{"compound": "O/GaAs(110) with 17.7 O atoms nm⁻² adsorbed on the originally clean surface", "system": "1.35 nm^2 surface supercell", "method": "r²SCAN+rVV10", "remark": "a rebuilt layer, which a real surface needn't reach; this method missed its lab check on level shifts", "E_VBM − E_vac for the upper half of the slab [eV]": -5.94, "vacuum-referenced CBM projected on the upper half of the slab [eV]": -3.94}
{"compound": "β-Si3N4(0001) with 6.0 OH and 6.0 NH per nm², after adsorbing 5.3 HCl per nm²", "system": "1.50 nm^2 surface supercell", "method": "HSE06//r²SCAN+rVV10", "remark": "a rebuilt layer, which a real surface needn't reach; the starting surface has a lower form", "E_VBM − E_vac for the upper half of the slab [eV]": -7.79, "vacuum-referenced CBM projected on the upper half of the slab [eV]": -1.59}
{"compound": "I-for-H exchanged 4H-SiC(000-1) (9.2 per nm²) starting from one H on every top C", "system": "0.98 nm^2 surface supercell", "method": "r²SCAN+rVV10", "remark": "on the hexagonally stacked one of this polytype's two terraces; this coverage is unstable against its neighbours, or a lower structure was missed; this method missed its lab check on level shifts", "E_VBM − E_vac for the upper half of the slab [eV]": -3.91, "vacuum-referenced CBM projected on the upper half of the slab [eV]": -3.02}
{"compound": "Ge(111), with one H on each top Ge atom, after adsorbing 7.2 O per nm²", "system": "1.25 nm² cell", "method": "r²SCAN+rVV10", "remark": "this method missed its lab check on level shifts", "E_VBM − E_vac for the upper half of the slab [eV]": -4.88, "vacuum-referenced CBM projected on the upper half of the slab [eV]": -4.27}
{"compound": "restructured clean m-ZrO2(001) after substituting 2 F for each of 0.9 O atoms per nm²", "system": "1.07 nm^2 surface supercell", "method": "HSE06//r²SCAN+rVV10", "remark": "a rebuilt layer, which a real surface needn't reach", "E_VBM − E_vac for the upper half of the slab [eV]": -8.58, "vacuum-referenced CBM projected on the upper half of the slab [eV]": -2.98}
{"compound": "SrTiO3(001) (tetragonal, SrO-terminated), starting from the bare surface, with 9.9 O per square nanometre exchanged for 2 F apiece", "system": "1.21 nm^2 surface supercell", "method": "HSE06//r²SCAN+rVV10", "remark": "a rebuilt layer, which a real surface needn't reach", "E_VBM − E_vac for the upper half of the slab [eV]": -6.45, "vacuum-referenced CBM projected on the upper half of the slab [eV]": -2.33}
{"compound": "initially clean α-Al2O3(1-102) surface with 8.2 O atoms per nm² each replaced by 2 F", "system": "1.22 nm^2 surface supercell", "method": "HSE06//r²SCAN+rVV10", "remark": "a rebuilt layer, which a real surface needn't reach", "E_VBM − E_vac for the upper half of the slab [eV]": -10.08, "vacuum-referenced CBM projected on the upper half of the slab [eV]": -2.55}
{"compound": "Cl/GaN(10-10) with 4.1 Cl atoms nm⁻² adsorbed on the originally clean surface", "system": "0.99 nm^2 surface supercell", "method": "r²SCAN+rVV10", "E_VBM − E_vac for the upper half of the slab [eV]": -6.77, "vacuum-referenced CBM projected on the upper half of the slab [eV]": -4.73}
{"compound": "pristine rutile GeO2(110) after adsorption of 1.9 HCl/nm²", "system": "1.07 nm^2 surface supercell", "method": "r²SCAN+rVV10", "remark": "sensitive to the slab's thickness", "E_VBM − E_vac for the upper half of the slab [eV]": -8.16, "vacuum-referenced CBM projected on the upper half of the slab [eV]": -5.14}
{"compound": "bixbyite-type Y2O3(111) prehydroxylated with 3.1 OH/nm² in bridge sites, after uptake of 2.1 HCl/nm²", "system": "1.94 nm^2 surface supercell", "method": "HSE06//r²SCAN+rVV10", "remark": "a rebuilt layer, which a real surface needn't reach", "E_VBM − E_vac for the upper half of the slab [eV]": -6.12, "vacuum-referenced CBM projected on the upper half of the slab [eV]": -1.21}
{"compound": "initially bare amorphous InGaZnO4, after adsorbing 3.4 HF per nm²", "system": "1.16 nm² cell", "method": "HSE06//r²SCAN+rVV10", "remark": "a rebuilt layer, which a real surface needn't reach; one patch of a glass that a learned potential made", "E_VBM − E_vac for the upper half of the slab [eV]": -8.37, "vacuum-referenced CBM projected on the upper half of the slab [eV]": -4.87}
{"compound": "Si(110) terminated with 1 ML H (one per top Si atom) and carrying an extra 9.6 H/nm²", "system": "1.25 nm^2 surface supercell", "method": "r²SCAN+rVV10", "remark": "a rebuilt layer, which a real surface needn't reach; this method missed its lab check on level shifts", "E_VBM − E_vac for the upper half of the slab [eV]": -4.93}